DFT results

compound	space group	case	method	remark	result
GaAl₄BAs₆	Cm	-	DFT-r2SCAN	doubtful	static εr 11.2
lutetium carbide (Lu₄C₃)	I4̄3d	in the unit cell of Sc₄C₃	DFT-r2SCAN	without LO-TO splitting	highest Γ-point phonon frequency 628 cm⁻¹
AlB₅P₅As	Pm	uniaxially strained by -1% along [010]	DFT (LDA)	-	computed Eg 0.00 eV
Ba₂CrSbO₆	Fm3̄m	(111)-plane biaxial strain: +0.75%	DFT-r2SCAN	-	frequency of the lowest Γ-point optical mode (negative values denote imaginary frequencies) 128.9 cm⁻¹
CdZnSi₂P₄	I4̄	-	PET-MAD-S 1.6+D3(BJ) (machine-learned potential)	-	frequency of the lowest Γ-point optical mode (negative values denote imaginary frequencies) 82.21 cm⁻¹; direction-averaged lattice contribution to the thermal conductivity at room temperature 13.32 W/m-K; κL (⊥ c, 300 K) 13.95 W/m-K; c-axis component of the lattice thermal conductivity tensor at room temperature 12.05 W/m-K; isotropic average of the lattice thermal conductivity tensor at room temperature in the absence of isotopic disorder 13.86 W/m-K
GaSi₃C₃N	Pm	-	PBEsol on HSE06 bands+SOC	-	isotropic average of the electron mobility at room temperature 631.7 cm² V⁻¹ s⁻¹; hole mobility μh at room temperature (averaged over directions) 209.6 cm² V⁻¹ s⁻¹
intermetallic SrNiCuGa	R3m	-	DFT-PBEsol	-	computed Eg 0.00 eV
Zr2AgAl	P4/mmm	-	DFT-PBEsol	without LO-TO splitting	highest Γ-point phonon frequency 302 cm⁻¹